SrBi4Cu3O12 in Im-3 by DFT-HSE06 => computed energy gap 0.00 eV